With LAK on r²SCAN geometries, we obtain for an O atom (bonded to 3 In and 1 Ga; to 2 In and 1 Ga without the defect; 2.88 Å from the defect) at interstitial H (charge -1; as a hydroxyl; nearest metals In at 2.7 Å, In at 2.7 Å, In at 2.9 Å, In at 3.0 Å and Ga at 3.0 Å) in In-Ga-Zn oxide (amorphous, 3:1:1 metal atomic ratio) (remark: such values missed their lab check; a learned potential made the glass; metals trap two of the electrons, and in HSE06 such forms are almost never as stable as charge +1) a NQCC C_Q for ¹⁷O of 2.33 MHz. Calculations on gaseous [GaMeCl2]2 with PBE0-D3(BJ) yield a Ga-C bond length (central atom to ligand) of 1.929 angstrom, a shortest Ga-Cl bond in the coordination sphere of the central atom of 2.132 angstrom, a d_max(Ga-Cl), center to ligand of 2.356 angstrom, an IAO net atomic charge on the central gallium atom of 0.79 e, a Bader partial charge on the Ga centre of 1.51 e and a distance between the two central atoms of 3.254 angstrom. Calculations on the aqueous cleavage of the Si-O bond of SiF3-OB(OH)3⁻ (a cluster model of borosilicate glass) by water (helped by H3PO4) (3 further explicit waters, etchant at 1 mol/L, associative path) with ωB97M-V/SMD//B3LYP-D4 (remark: this method missed its lab check) yield a free energy of adduct intermediate IM3 with respect to the isolated reactants at 25 °C of 0.6 kJ mol⁻¹, a free energy of the fourth transition state (forming the Si–O bond) with respect to the isolated reactants at 25 °C of 22.4 kJ mol⁻¹, a Gibbs free energy change from the separated reactants to the fourth intermediate (an adduct) at 25 °C of -0.8 kJ mol⁻¹, a Gibbs energy at 25 °C of the fifth transition state, in which the silicon–oxygen bond breaks, measured from the separate reactants of 24.1 kJ mol⁻¹ and a free energy of the product complex with respect to the isolated reactants at 25 °C of -6.9 kJ mol⁻¹. With ωB97X-D3(BJ), we obtain for the gas-phase oxidative-addition pathway from Pt(CH₃)₂ + CH₃CH₂I to Pt(C₂H₅)(CH₃)₂I a ΔS of reaction at 1 bar and 298 K of -162.6 J/(mol K) and a change in zero-point energy on reaction of 6.8 kJ mol⁻¹. With DFT-r2SCAN, we obtain for slip by 1/2[1-10] on (111) in zinc(II) selenide in F-43m, #216 (shuffle set, 3% tensile strain normal to the slip plane, including work against the constant normal stress) (remark: not checked against measurements) an unstable SFE with out-of-plane relaxation only of 840 mJ/m², a normalized displacement at the GSFE curve maximum, with atoms relaxed only normal to the fault plane of 0.5 and a τ_max (relaxed only along the normal) of 7.00 GPa. Calculations on an O atom (neighbours In at 2.10 Å (which has 4 O), In at 2.15 Å (5 O), In at 2.18 Å (5 O), Zn at 2.38 Å (5 O); 2.52 Å from the defect) at interstitial H (charge 0; as H on metal; nearest metals Zn at 1.8 Å, In at 2.1 Å, In at 2.7 Å, Ga at 3.2 Å and In at 3.5 Å) in amorphous InGaZnO4 (cooled at 270 K/ps) with DFT-r2SCAN (remark: a learned potential made the glass; the structure isn't a minimum in HSE06; this form is never the stable one in HSE06) yield a ¹⁷O isotropic hfcc of -21.6 MHz, a smallest-magnitude principal value of the ¹⁷O hyperfine tensor of 0.3 MHz, a ¹⁷O hyperfine principal value (intermediate in magnitude) of 0.8 MHz and a largest-magnitude principal value of the ¹⁷O hyperfine tensor of -65.8 MHz. Calculations on aqueous [In(OH)(H2O)5]²⁺ (octahedral, singlet) with ωB97M-V/SMD//B3LYP-D4 with 12 explicit outer waters yield a mean total outer-water charge ⟨Q_IAO⟩ of 0.59 e. With HSE06//r²SCAN+rVV10, we obtain for the removal of one surface atom as GaCl3(g) on GaN(0001), with OH on three in four of the top Ga atoms and H2O on the rest, after adsorbing 7.6 HCl per nm² (1.05 nm² cell) (remark: not checked against measurements; a rebuilt layer, which a real surface needn't reach; an upper bound; the polar slab has an unscreened field; the starting surface has a lower form) a removal energy at the easiest site found, with any ligands taken from the surface of 0.97 eV. With rev-vdW-DF2, we obtain for CH₃CCHCCH₃/Al₃Sc(111) with mixed Al/Sc termination (remark: this method missed its lab check) an E_form using CH₄ gas and H₂ gas as references of 3.90 eV. With r²SCAN+rVV10, we obtain for P21/c ZrO₂ co-doped with 3.12% Nb on the cation sublattice and 1.56% N on the anion sublattice (fully relaxed, single Zr₃₁NbO₆₃N SQS) an effective CN of Nb of 6.3, an average first-shell bond length of Nb of 2.058 angstrom, an effective CN of Zr of 6.7, an average first-shell bond length of Zr of 2.142 angstrom, an effective CN of O of 3.4 and an average first-shell bond length of O of 2.140 angstrom. Calculations on the reaction OH* + Hacac → acac* + H2O (Hacac = acetylacetone (enol)) on model of the native oxide film on cobalt, wurtzite CoO(0001) with bridging OH at a surface density of 5.7 nm⁻² (cell footprint 1.40 nm², gas pressure set to 10 Pa) with transition-state theory on rev-vdW-DF2//r²SCAN+rVV10 (remark: this method missed its lab check on sticking probabilities; this method nearly closes the oxide's gap) yield a common logarithm of the net per-site reaction rate in s⁻¹ at 150 °C, competition from other reactions ignored of 3.1, a common logarithm of the net per-site reaction rate in s⁻¹ at 250 °C, competition from other reactions ignored of 2.3, a common logarithm of the net per-site reaction rate in s⁻¹ at 350 °C, competition from other reactions ignored of 1.9 and a common logarithm of the net per-site reaction rate in s⁻¹ at 450 °C, competition from other reactions ignored of 1.5. With r²SCAN+rVV10, we obtain for one Na atom on a free-standing h-BN sheet, one layer thick, with a 21.8° grain boundary built from 5-7 dislocation cores with N-N bonds (relaxed adsorption configuration, approached from below) a Q_B(Na) of 0.15 e, a Hirshfeld spin population of Na, N↑ − N↓ of 0.78 μ_B, a total spin moment M_tot of 1 μ_B and a minimum Na–N distance of 2.90 angstrom. With harmonic transition-state theory on rev-vdW-DF2, we obtain for the reaction of adsorbed cyclo[CH₂CHCHCHCHCHCHCH] with adsorbed O to adsorbed cyclo[CCHCH₂CHCHCHCHCH] and OH on Cu(111) (remark: this method missed its lab check on barriers) a log10(k_f/s⁻¹) at 200 °C, per site at unit coverages of 4.2, a log10(k_f/s⁻¹) at 300 °C, per site at unit coverages of 5.8, a log10(k_f/s⁻¹) at 400 °C, per site at unit coverages of 6.9 and a lg(k_rev/s⁻¹) at 300 °C, site-normalised, unit coverages of 7.3. Calculations on a Ga atom (bonded to 6 O; 2.55 Å from the defect) at an O vacancy holding two H (charge +2; as one H on metal and a hydroxyl; the missing O was bonded to 1 In and 2 Ga; nearest metals Ga at 1.6 Å, Ga at 2.0 Å, In at 2.6 Å, Ga at 3.2 Å and Ga at 3.3 Å) in In-Ga-Zn oxide (amorphous, 1:4:1 metal atomic ratio) with LAK on r²SCAN geometries (remark: such values missed their lab check; a learned potential made the glass) yield a quadrupole interaction constant C_Q of the ⁷¹Ga nucleus of 23.2 MHz. With r²SCAN ΔSCF on r²SCAN+rVV10 geometries, we obtain for a C atom (in C4F6, which has no bond to the surface; bonded to F and 2 C; one of 2 alike) of reacted octafluorocyclobutane (split into C4F6 (with no bond to the surface) and 2 × F (on Si)) on clean NiSi(010) slab (Miller indices referred to the Pnma cell with b shortest) (adsorbed at an areal density of 0.89/nm²) (remark: its lab check passed, but had no case like this; the thin slab distorts; the surface is metastable, as it has a lower form; other products may be lower; a charge-transfer final state, so the main line may lie higher) an E_B(C 1s) (E_F = 0, calibrated to one experimental line) of 287.53 eV. Calculations on LaZn₄ in Cmcm, #63 (after r2SCAN structural relaxation, unit cell with c < a < b) with r²SCAN + SOC + Boltzmann transport with a constant relaxation time (remark: the same calculation in r2SCAN missed its lab check on Hall coefficients for a constant mean free path) yield an ordinary R_H (B ∥ a, B → 0, 295 K) of 3.03 ×10⁻¹⁰ m³/C, an initial slope dρ_H/dB of the ordinary Hall resistivity for B ∥ b at 295 K (negative if electron-like) of -3.10 ×10⁻¹⁰ m³/C, an ordinary part of the weak-field Hall coefficient at 295 K for H//c (R_H < 0 if electron-like) of -2.00 ×10⁻¹⁰ m³/C and an ordinary Hall coefficient R_0 in the weak-field limit at 295 K, averaged over directions (negative for electron-like carriers) of -0.689 ×10⁻¹⁰ m³/C. With r²SCAN-D4//ωB97X-D3(BJ), we obtain for the gas-phase dissociative ionization e⁻ + ZrCl3(NEtMe) → ZrCl3 + NEtMe⁺ (rearranged) + 2 e⁻ (remark: not checked against measurements) a thermochemical threshold at 0 K of 9.07 eV. Calculations on Bi2Te3-type diindium tritelluride (r²SCAN geometry) with PBEsol + Boltzmann transport with a constant mean free path (remark: the same calculation in r2SCAN missed its lab check; without dispersion, so weakly bound layers or chains may lie too far apart; so anisotropic that a polycrystal's value can lie far from the mean) yield a Hall carrier density at 295 K from the absolute value of the average Hall coefficient of 1.09 ×10²² cm⁻³ and a Hall mobility at 295 K divided by the mean free path in nm of 1.21 cm²/Vs. Calculations on the gas-phase ion-pair formation e⁻ + C4F10 → n-C4F9⁺ + F⁻ + e⁻ (parent molecule: decafluorobutane) with B2GP-PLYP-D3(BJ)//ωB97X-D3(BJ) (remark: not checked against measurements) yield a thermochemical threshold at 0 K of 10.82 eV. Calculations on bis(cyclopentadienyl)dihydridomolybdenum adsorbed on bare Ru(0001) (1.01 nm² cell, gas at 10 Pa) with transition-state theory on rev-vdW-DF2//r²SCAN+rVV10 (remark: this method missed its lab check on desorption; crowded by its periodic images; the adsorbed molecule has a nearly broken bond) yield a log10 of the equilibrium fractional coverage by the intact molecule at 250 °C, ignoring reactions of 0.0. Calculations on the N_O defect in a-In-Ga-Zn-O with a cation ratio of In:Ga:Zn = 3:2:1 (at an O position whose bonds measured 1.98 and 2.11 Å to Ga and 2.12 and 2.19 Å to In before the defect was created) with HISS (remark: a learned potential made the glass; not checked against measurements, and a related check on crystals missed; one site in one model) yield a reaction energy ΔE for V_O (charge 0) + ½N₂ → filled site (charge -1) with E_F at the conduction band minimum (negative if favourable) of -0.15 eV and a reaction energy ΔE for V_O (charge +2) + ½N₂ → filled site (charge -1) with E_F at the conduction band minimum (negative if favourable) of -0.78 eV. Calculations on an atom of sulfur replacing scandium at the coincidence interface joining the (111) face of Al₃Sc to the (0001) face of titanium (A = 0.87 nm² per solute, coincidence lattice of 1:4 surface meshes, azimuthal rotation 0°, Ti strained by -1.6% and -1.6%) with DFT-PBEsol (remark: not checked against measurements; an idealized interface, with no sites tried inside the Ti) yield a ΔE_seg for the lowest-energy segregation site, bulk Al₃Sc substitutional reference (negative = attractive) of -2.56 eV. With ωB97M-V without VV10//ωB97X-D3(BJ), we obtain for gaseous AlBrI (name: bromoiodoaluminium) (remark: not checked against measurements) an electronic contribution to the mean static polarizability of 13.6 Å^3. Calculations on the coherent twin boundary on (111) in palladium in Fm-3m, #225 with DFT-r2SCAN (remark: rough) yield an expansion normal to the fault plane of 0.02 angstrom.